A Cl atom (bonded to In) of intact adsorbed InCl3 on bare NiAl(110) (coverage 1.08 per nm²) was studied in r²SCAN on r²SCAN+rVV10 geometries, where its Bader charge on Cl in the ground state equals -0.56 e.
The reaction Mo(CO)6 → MoC6O6(NH2)* (in which the surface's Si-N bond parts, with what it took from the surface in brackets) at a full inhibitor layer of butylamine (bound by BuNH2 → C4H11N*; 1.7 per nm²) on non-crystalline Si3N4 with 4.3 surface NH2 and 4.3 surface NH per square nanometer (1.16 nm² cell, gas at 10 Pa) was studied in transition-state theory on rev-vdW-DF2//r²SCAN+rVV10 (remark: not checked against measurements; its edge-sharing tetrahedra may be unusually reactive; one patch of a glass that a learned potential made; the product can fall back, so it assumes a further step that takes 1 s; the slab has a lower form; with estimated vibrations), where its lg(r_net / s⁻¹) per site, competing pathways excluded, T = 150 °C equals -10.8, its lg(r_net / s⁻¹) per site, competing pathways excluded, T = 250 °C equals -9.4 and its lg(r_net / s⁻¹) per site, competing pathways excluded, T = 350 °C equals -9.6.
Within r²SCAN-D4//ωB97X-D3(BJ), the reaction AlO2(g) + e⁻ → AlO(g) + O⁻(g) (remark: not checked against measurements) is found to have a reaction threshold energy from thermochemistry at 0 K of 2.54 eV.
Within r²SCAN, a random hcp Ru0.833Ta0.167 alloy is found to have a unit cell parameter a of 2.743 Å, a lattice constant c of 4.370 Å, a mean Ru-Ru bond distance of 2.712 Å, a mean d(Ru-Ta) of 2.729 Å and a mean Ta-Ta bond distance of 2.911 Å.
Within LAK on r²SCAN geometries, a Ga atom (bonded to 4 O; to 5 O without the defect; 3.90 Å from the defect) at interstitial H (charge +1; as a hydroxyl; nearest metals In at 2.4 Å, Ga at 2.5 Å, In at 2.6 Å, Ga at 3.0 Å and Ga at 3.4 Å) in amorphous In-Ga mixed oxide with a molar In-to-Ga ratio of 1:5 (remark: such values missed their lab check; a learned potential made the glass) is found to have a nuclear quadrupole coupling constant C_Q of ⁷¹Ga of 16.2 MHz.
Within r²SCAN+rVV10, a surface Ir atom (bonded to 9 Ir, and to S of the adsorbate; 0.1 Å above the adsorbate-free surface's top heavy atom; one of 3 alike) beside reacted SF4 (split into F3S (on Ir) and F (on Ir)) on clean Ir(111) (coverage 0.98 per nm²) (remark: other products may be lower) is found to have a smallest bonded Ir–Ir distance of 2.69 Å, a maximum Ir–Ir bond length of 2.75 Å and an interatomic distance of the Ir-S bond (substrate to adsorbate) of 2.34 Å.
Within r²SCAN+rVV10, one Ir atom on suspended single-layer 1T-SnS2 with a closest-spaced pair of V_S, one per face (where it lands) is found to have an electrons lost by Ir according to Bader charge analysis of -0.38 e, a Hirshfeld magnetic moment of Ir of 0.04 μ_B, a spin moment of the whole cell (N↑ − N↓) of 1 μ_B, a shortest Ir–S interatomic distance of 2.36 Å and a shortest Ir–Sn interatomic distance of 2.48 Å.
CHOH adsorbed on Si-terminated ZrSi2(021) (axes c < a < b) was studied in optB88-vdW//rev-vdW-DF2 (remark: the same calculation in rev-vdW-DF2 missed its lab check), where its formation energy E_f with respect to gaseous CH4, H2O and H2 equals 1.27 eV.
An O atom (neighbours Zn at 1.89 Å (which has 3 O), In at 2.11 Å (5 O), In at 2.17 Å (5 O); 2.7 Å from the defect) at an O vacancy (charge 0; the missing O was bonded to 2 Ga and 1 Zn; nearest metals Ga at 1.4 Å, Ga at 1.6 Å, Zn at 2.2 Å, Ga at 3.3 Å and In at 3.3 Å) in low-density non-crystalline InGaZnO4 (mass density 5.24 g/cm³) was studied in r²SCAN (remark: such values missed their lab check; a learned potential made the glass), where its C_Q(¹⁷O) equals 5.27 MHz and its electric field gradient asymmetry parameter equals 0.23.
the aqueous cleavage of the Zn-O bond of Zn(OH)(H2O)2-OZn(OH)(H2O)2 (a cluster model of an oxide of In, Ga, Zn or Sn, such as IGZO or ITO) by HF with H3O⁺ (3 further explicit waters, etchant at 1 mol/L, its parts already together, a path on which the metal first binds the new group) was studied in ωB97M-V/SMD//B3LYP-D4 (remark: this method missed its lab check; includes the metal's uptake of water; the metal may hold too few waters; forms with a further bridge, which can be much lower, were left out), where its complexation free energy at 25 °C (reactant complex minus separated reactants) equals -99.7 kJ mol⁻¹, its free energy of the Zn–F bond-forming transition state TS1 relative to the isolated reactants at 25 °C equals -90.6 kJ mol⁻¹, its ΔG of the intermediate vs. separated reactants (bond intact, new ligand other than H2O on the metal, 25 °C) equals -98.2 kJ mol⁻¹, its free energy of the second transition state (Zn–O bond breaking) relative to the isolated reactants at 25 °C equals -72.8 kJ mol⁻¹ and its relative Gibbs energy of the post-reaction complex (25 °C, separated reactants as zero) equals -86.5 kJ mol⁻¹.
RuCp2 adsorbed on amorphous Al2O3 with 7.2 OH per nm² (coverage 0.90 per nm², intact) was studied in ωB97M-V//r²SCAN+rVV10 (remark: not checked against measurements; one small patch, and a learned potential made the glass; the surface is metastable, as it has a lower form), where its energy of adsorption, negative when adsorption is favorable equals -0.94 eV.
Within r²SCAN+rVV10, the etch step (*Si)SiF3 + HF(g) → *SiH + SiF4(g) (HF breaking the last Si-Si back bond; once the site has reacted with 2 F2; Ge in place of one of the site's Si neighbours) on (2×1)-reconstructed Si(100) carrying one F on every dimer atom (1.18 nm² cell) is found to have a zero-point energy contribution to the activation energy from the adsorbed state of -0.08 eV, a ZPE correction to E_TS (referenced to separated reactants) of -0.02 eV, a ZPE contribution to the adsorption energy of the unreacted adsorbed state of 0.05 eV and a zero-point vibrational energy correction to the overall reaction energy, separated reactants to separated products of 0.01 eV.